{"formula": "the transition state for diffusion of P into the Si-terminated PtSi(011) surface", "case": "axes b < a < c, 1.3 P atoms/nm², between its most stable site on the surface and that up to 2.37 Å deep", "xc": "rev-vdW-DF2", "remark": "the saddle leads to a state with a displaced host atom", "lower of the two P vibrational frequencies perpendicular to the path (host atoms fixed) [cm^-1]": 273, "P vib. freq. (fixed host, higher of 2 modes ⊥ to path) [cm^-1]": 334}
{"formula": "alpha-alumina", "sg": "No. 167", "case": "substitutional tellurium impurity at the oxygen site, spin-polarized, total moment 1 μB at charge state +1 and 0 μB at charge state 0", "xc": "DD-r2SCAN", "remark": "such barriers missed their lab check, and real ones can be far lower", "Marcus activation energy for hole capture by the defect in charge state 0 [eV]": 1.90}
{"formula": "wurtzite gallium nitride", "case": "substitutional calcium impurity at the gallium site neighboring a substitutional indium impurity at the gallium site, charge +1, spin 1, about Cs symmetry, nucleus: N with 3 Ga at 1.96 to 1.99 Å and 1 Ca at 2.26 Å, with the most spin, mean of 2 alike", "xc": "r2SCAN on HSE06 geometries", "remark": "in a test radical the isotropic part was over 25% off the all-electron value", "isotropic part of the nitrogen-14 hyperfine tensor [MHz]": 18.6, "¹⁴N anisotropic hyperfine constant b (A∥ = a + 2b) [MHz]": 13.7}
{"formula": "MgO", "sg": "Fm-3m", "case": "B on Mg's site next to a vacancy of Mg, charge -1, Cs symmetry", "xc": "RPBE at r2SCAN's lattice", "average B–O bond length over 2 bonds to the defect B [Å]": 1.394}
{"formula": "adsorbate-free rutile-type TiO2(110)", "case": "ligand transfer O* + Hhfac → O-H* + hfac*, which hands hfac to a top Ti atom (originally bonded to 5 O), 1.15 nm² surface cell", "xc": "r2SCAN+rVV10", "remark": "not checked against measurements; sensitive to the slab's thickness", "E_ads before reaction (negative = bound) [eV]": -1.32, "reaction energy from the separated reactants to the product [eV]": -1.39, "reaction energy relative to the separated reactants, surface in its most stable configuration found [eV]": -2.25}
{"formula": "all-amorphous Al2O3-on-InGaZnO4 stack", "case": "Al atom (bonded to 5 O at 1.78 to 1.93 Å; 4.7 Å from the defect's centre; 1.1 Å into the amorphous Al2O3 from the interface) at an O vacancy with added N (charge +5; 1.9 Å into the amorphous InGaZnO4 from the interface) in a stack", "xc": "r2SCAN ΔSCF on HSE06 geometries", "remark": "atoms' shifts narrowly missed their lab check; one small model of the interface; includes a wider rearrangement of the stack; an unsure alignment; atoms move off their sites; the passivant doesn't stay bonded at the defect; the frozen core made Al's shifts 12% off in test molecules", "Al 2p core-electron binding energy shift (ΔCEBE), zeroed at the interior average of the amorphous Al2O3 film without the defect [eV]": 0.72}
{"formula": "a-Ga-Zn-O (cation ratio Ga:Zn = 1:5)", "case": "O atom (bonded to 1 Ga and 2 Zn; 3.42 Å from the defect) at an O vacancy with one H 2.8 Å away (charge -1; as H on metal; the missing O was bonded to 1 Ga and 2 Zn; the metals nearest to the vacant site are Zn at 1.5 Å, Ga at 1.6 Å, Zn at 1.9 Å, Zn at 3.2 Å and Zn at 3.5 Å)", "xc": "LAK on r2SCAN geometries", "remark": "such values missed their lab check; a learned potential made the glass; metals trap two of the electrons, and in HSE06 such forms are almost never as stable as charge +1", "¹⁷O quadrupolar coupling constant C_Q [MHz]": 3.84}
{"formula": "rhombohedral LaAlO3", "sg": "R-3c", "case": "N on O's site, net spin 2 μB at charge +1 and 1 μB at charge 0", "xc": "DD-r2SCAN", "remark": "one charge is never the lowest (negative U); the spin is unsure", "mass-weighted lattice relaxation ΔQ between the +1 and 0 charge states [amu^½ Å]": 2.57, "peak atomic displacement for the +1/0 charge-state pair [Å]": 0.12}
{"formula": "Si3Ge (P-4m2) doped with carbon to 1.9×10²⁰ cm⁻³ (1.56% of the germanium sites)", "case": "chemically ordered alloy, periodic neutral impurities, r2SCAN lattice of the undoped host, spin-orbit coupling neglected", "xc": "DFT (r2SCAN)", "remark": "not checked against measurements", "scattering potential of the dopant for conduction electrons (product of cell volume and r.m.s. matrix element, wave vector change 0.40 Å⁻¹, 0.20 eV from the band edge) [eV Å³]": 14}
{"formula": "hexagonal boron nitride", "case": "substitutional beryllium impurity at the boron site neighboring nitrogen on the boron site, at the measured lattice, charge 0, spin 1/2, about Cs symmetry, nucleus: N with 1 N at 1.34 Å, 1 B at 1.45 Å and 1 Be at 1.59 Å, 1.34 Å from the atom with the most spin", "xc": "hybrid DFT (HSE06)", "isotropic part of the nitrogen-14 hyperfine tensor [MHz]": 2.83, "¹⁴N anisotropic hyperfine constant b (A∥ = a + 2b) [MHz]": 10.0, "¹⁴N NQCC [MHz]": 5.34, "EFG asymmetry parameter η": 0.43, "site spin magnetisation (Voronoi-cell integration) [electrons]": 0.174, "l = 0 projected spin population in the atom's PAW sphere [electrons]": 0.003}
{"formula": "product complex of the gas-phase abstraction Ti(N(CH3)2)2Cl2 + O → Ti(CH3NCH2)(N(CH3)2)Cl2 + OH", "case": "triplet electronic state", "xc": "PBE0-D3(BJ)//ωB97X-D3(BJ)", "remark": "not checked against measurements", "ΔH(298 K) relative to separated reactants [kJ/mol]": -345.4}
{"formula": "GaAlAs2 (P-4m2) doped with oxygen to 3.4×10²⁰ cm⁻³ (1.56% of the arsenic sites)", "case": "ordered alloy, periodic array of neutral dopants, at the undoped r2SCAN lattice, site symmetry mm2, no spin-orbit coupling", "xc": "DFT (r2SCAN)", "remark": "not checked against measurements; another form is close in energy, and other methods may prefer it", "CBM-referenced Gamma-valley energy of the dopant-free host [eV]": 0.074, "doping-induced change in the conduction valley offset EΓ − Ec [eV]": 0.026, "energy of the conduction-band valley at fractional position 0.94 along the Γ→M line relative to the conduction-band minimum, undoped host [eV]": 0.304, "shift on doping of the conduction valley located 0.94 of the way from Γ to M relative to the conduction band minimum [eV]": 0.009}
{"formula": "interstitial O near the interface of SiO2 on Si0.75Ge0.25(001) strained to Si", "case": "d = 0.1 Å from interface 1 into Si0.75Ge0.25, q = 0: 2 Si neighbours, q = -2: 2 Si neighbours", "xc": "TASK", "remark": "one site in one model; shallow levels aren't counted", "stable charge state for EF from EV to EC in Si0.75Ge0.25 [e]": 0.00}
{"formula": "rutile SnO2", "sg": "P42/mnm", "case": "S migration by the interstitial mechanism, path: the lowest for long-range travel along one line, charge +2", "xc": "DFT (r2SCAN)", "remark": "not checked against measurements", "activation energy for migration [eV]": 1.36}
{"formula": "wurtzite aluminum nitride", "case": "substitutional carbon impurity at the nitrogen site neighboring a substitutional magnesium impurity at the aluminum site, charge -1, spin 1/2, about C3v symmetry, nucleus: Al with 4 N at 1.90 to 1.93 Å, 2.82 Å from the atom with the most spin", "xc": "hybrid DFT (HSE06)", "remark": "the isotropic part lacks core polarization", "principal ²⁷Al hyperfine coupling of smallest magnitude [MHz]": -2.31, "principal ²⁷Al hyperfine coupling of second-largest magnitude [MHz]": -3.82, "largest-magnitude principal value of the ²⁷Al hyperfine tensor [MHz]": -3.82}
{"formula": "α-cristobalite SiO2(101) slab terminated by 4.9 single Si–OH groups per nm² of surface", "case": "etch step (*CH2)(*O)2SiF + CH3F(g) → (*CH2)(*O)SiF2 + *OCH3 (CH3F breaking the Si-O back bond; CH2 in place of one of the site's O neighbours), 1.63 nm² surface cell", "xc": "rev-vdW-DF2//r2SCAN+rVV10", "remark": "not checked against measurements", "adsorption energy E_ads before reaction (negative = exothermic) [eV]": -0.40, "reaction energy from separated reactants to product [eV]": 0.93, "reaction energy at the most favourable site found (product relative to separated reactants) [eV]": 0.39}
{"formula": "zirconium diboride", "sg": "No. 191", "case": "fluorine trapped by the boron vacancy", "xc": "PBEsol on rescaled r2SCAN geometries", "remark": "not checked against measurements", "log10 of the vacancy concentration per host atom required to trap 50% of the F at 100 °C": -46.3, "log10 of the vacancy concentration per host atom required to trap 50% of the F at 400 °C": -25.9, "log10 of the vacancy concentration per host atom required to trap 50% of the F at 800 °C": -16.5}
{"formula": "a-In–Ga–Zn–O with cation ratio In:Ga:Zn = 2:3:1", "case": "O atom (bonded to 1 In and 2 Ga; 3.82 Å from the defect) at an O vacancy (charge +2; the missing O was bonded to 1 In and 2 Ga; nearest metals In at 2.0 Å, Ga at 2.3 Å, Ga at 2.5 Å, Ga at 3.5 Å and Ga at 3.7 Å)", "xc": "DFT (r2SCAN)", "remark": "not checked against measurements; a learned potential made the glass; includes a lasting rearrangement of the glass; without the cell's charged background, about 0.2 eV higher per unit of positive charge; with the core hole its sign may differ", "initial-state ΔBE(O 1s) vs. the O mean in the defect-free film [eV]": 0.34, "initial-state chemical shift of the O 1s XPS binding energy from the same atom's defect-free value [eV]": 0.20}
{"formula": "zinc-blende silicon carbide", "case": "substitutional platinum impurity at the silicon site, 3C polytype, charge -1, spin 3/2, about Td symmetry, nucleus: Pt with 4 C at 2.07 Å, part of the defect and with the most spin", "xc": "DD-PBE0 on HSE06 geometries", "remark": "transition-metal guests' couplings missed their lab check; much of the isotropic part may be the PAW potential's error; the orbital term is left out, and may be large", "A_iso(¹⁹⁵Pt) [MHz]": -417}
{"formula": "cubic scandium oxide", "sg": "No. 206", "case": "substitutional vanadium impurity at the scandium site, Wyckoff 24d, CN = 6 (O), d_avg = 2.12 Å", "xc": "hybrid DFT (HSE06)", "remark": "this method missed its lab check on levels", "luminescence band width at 300 K for capture of an electron by the defect with charge +1 [eV]": 0.76}
{"formula": "V_O + S near the interface of a-HfO2 on a-Al2O3", "case": "0.1 Å into the a-Al2O3 from interface 1", "xc": "hybrid DFT (HSE06)", "remark": "one site in one model; the passivant doesn't stay bonded at the defect; its depth differs with its charge; this method missed its lab check", "Fermi contact coupling of 33S at the atom carrying the most spin, charge state +5 [MHz]": 50.3}
{"formula": "cubic SrTiO3 (Pm-3m) with Y on 12.5% of the Sr sites (2.1×10²¹ cm⁻³)", "case": "periodic array of neutral dopants, at the undoped r2SCAN lattice, no spin-orbit coupling", "xc": "HSE06 on r2SCAN geometries", "remark": "this method missed its lab check; forms that distort the whole host were lower", "theoretical bandgap shift of the undoped host with the same number of added electrons and a uniform compensating background [eV]": 0.125, "electron optical mass in the jellium-doped pure host at equal carrier density [m_0]": 0.715, "Drude plasma frequency of the pristine host with the same electron concentration and a uniform compensating background [eV]": 2.01}
{"formula": "monoclinic ZrO2", "sg": "P21/c", "case": "Si on Zr's site next to Si on Zr's site, in its lowest form at each charge", "xc": "DD-r2SCAN", "remark": "the supercell may bias an open shell's anisotropy; not checked against measurements", "lowest of the three principal elastic dipole components, charge +1, Fermi level pinned to the VBM (positive = lattice dilation) [eV]": -26.8, "P2 (principal elastic dipole components ordered P1 ≤ P2 ≤ P3, positive = expansive), q = +1, EF = E_VBM [eV]": -8.6, "maximum eigenvalue of the elastic dipole tensor Pij for q = +1 and EF = E_VBM (positive = expansive) [eV]": 0.8}
{"formula": "a-In–Ga–Zn–O with cation ratio In:Ga:Zn = 4:1:1", "case": "O atom (bonded to 3 In, 1 Ga and 1 Zn; to 3 In and 1 Zn without the defect; 3.27 Å from the defect) at interstitial H (charge +1; as a hydroxyl; nearest metals Ga at 2.7 Å, In at 2.7 Å, In at 2.8 Å, In at 2.9 Å and In at 3.0 Å)", "xc": "HSE06 on r2SCAN geometries", "remark": "such values missed their lab check; a learned potential made the glass; includes a lasting rearrangement of the glass", "¹⁷O quadrupolar coupling constant C_Q [MHz]": 3.17}
{"formula": "gallium arsenide", "sg": "No. 216", "case": "ordered substitutional alloy with B occupying 1/8 of the Ga sites, F-43m Ga7BAs8 cell, zero net charge, [111] tensile loading, transverse and shear stresses relaxed", "xc": "HSE06 on r2SCAN geometries", "remark": "the structure may change to another form before the highest stress; on a coarse k-mesh that may miss the band edges", "bandgap between the highest occupied and lowest unoccupied states at the maximum of the r2SCAN stress–strain curve (zero if the guest species contributes free carriers) [eV]": 0.00}
{"formula": "copper (110) (clean starting surface, added chlorine coverage 8.4 nm⁻²)", "case": "recoil ejection of Cu from the surface, kick along the outward normal to the Cu atom, which has 7 Cu-Cu and 2 Cu-Cl bonds to the surface and lies 1.82 Å below the highest atom, 0.72 nm² cell at 0 K, one trajectory after a recoil of 6.24 eV, the departing fragment being the kicked atoms with any ligands that hung on them, less any that have broken away", "xc": "r2SCAN molecular dynamics", "upward displacement of the departing fragment at t = 105.14 fs [Å]": 3.51, "upward displacement of the departing fragment at t = 131.29 fs [Å]": 4.02, "upward displacement of the departing fragment at t = 162.55 fs [Å]": 4.53}
{"formula": "niobium carbide", "sg": "No. 225", "case": "vacancy-mediated migration of tin, substituting for Nb, as a complex with a vacant Nb site", "xc": "DFT (r2SCAN)", "remark": "not checked against measurements; an upper bound; activation energies built on it missed their lab check", "3D migration barrier [eV]": 4.72, "highest transition-state energy among the impurity hops, referenced to the ground-state impurity–vacancy complex [eV]": 1.76}
{"formula": "gaseous MgCp(NEt2)", "case": "name: (cyclopentadienyl)(diethylamido)magnesium", "xc": "binary-encounter-Bethe (BEB) theory on G0W0 levels//ωB97X-D3(BJ)", "remark": "not checked against measurements", "total electron-impact ionization cross section at 8 eV [Å²]": 0.171, "total electron-impact ionization cross section at 10 eV [Å²]": 1.08, "total electron-impact ionization cross section at 12 eV [Å²]": 2.46, "total electron-impact ionization cross section at 15 eV [Å²]": 5.66, "total electron-impact ionization cross section at 20 eV [Å²]": 12.1, "total electron-impact ionization cross section at 30 eV [Å²]": 21.4}
{"formula": "isolated W adatom on Mg(0001)", "xc": "r2SCAN+rVV10", "remark": "this method missed its lab check on metal adatoms; the adatom is metastable, as it's lower once it enters or rearranges the surface", "E_ads (vs. isolated atom, negative = bound) [eV]": -2.396}
{"formula": "zincite (zinc oxide)", "case": "substitutional copper impurity at the zinc site neighboring a substitutional nitrogen impurity at the oxygen site, global-minimum configuration found for each charge state", "xc": "DD-r2SCAN", "remark": "not checked against measurements", "relaxation volume in charge state +2 with the Fermi level at the valence band maximum [Å^3]": 16.8, "V_rel (q = +2, EF = CBM) [Å^3]": 21.8, "strain derivative of the defect formation energy, dE_f/dε, for biaxial tension in the (001) plane, q = +2, EF at the VBM [meV/%]": -301, "strain derivative of the defect formation energy for uniaxial stress along [100] (tensile strain positive), charge state +2, EF at the VBM, minimum over defect orientations [meV/%]": -90, "strain coefficient of the formation energy (tension positive) for uniaxial loading along [100] with free lateral relaxation, most positive over orientations, charge +2, Fermi level at EV [meV/%]": -67}
{"formula": "Ru2Si", "sg": "No. 62", "case": "suspended 0.87 nm diameter [100]-oriented nanowire, wire stoichiometry Ru16Si8, 24 atoms in the 1D unit cell, temperature 300 K, axial current flow", "xc": "PBEsol on rescaled r2SCAN geometries", "remark": "not checked against measurements; partly reconstructed from the ideal cut", "conductance in the ballistic limit (Fermi energy shifted by -0.2 eV) [G₀]": 3.59, "conductance in the ballistic limit (Fermi energy shifted by -0.1 eV) [G₀]": 3.03, "conductance in the ballistic limit (Fermi energy shifted by +0.1 eV) [G₀]": 3.22, "conductance in the ballistic limit (Fermi energy shifted by +0.2 eV) [G₀]": 4.19}
{"formula": "low-density amorphous InGaZnO4 (4.75 g/cm³)", "case": "hydroxyl's O at interstitial H (charge +1)", "xc": "LAK with a full core hole on r2SCAN geometries", "remark": "such values missed their lab check; a learned potential made the glass; some sites aren't minima in HSE06; some sites include a lasting rearrangement of the glass", "O K-edge XAS centroid (528–548 eV, 1 eV broadening, calibrated to the measured ZnO peak), averaged over the 3 sites bonded to 2 In and 1 Ga [eV]": 539.57, "mean O K-edge centroid energy for O bonded to 3 In (3 sites, 528–548 eV window, 1 eV broadening, calibrated against the experimental ZnO peak) [eV]": 539.13, "O K-edge XAS centroid (528–548 eV, 1 eV broadening, calibrated to the measured ZnO peak), averaged over the 3 sites bonded to 1 In and 1 Ga [eV]": 539.29, "center of gravity of the O K-edge absorption from 528 to 548 eV (mean of the 4 sites coordinated to 1 In, 1 Ga and 1 Zn, with 1 eV broadening, energy scale calibrated to the measured ZnO peak) [eV]": 539.13, "O K-edge XAS centroid (528–548 eV, 1 eV broadening, calibrated to the measured ZnO peak), averaged over the 7 sites bonded to 1 In and 2 Zn [eV]": 539.24}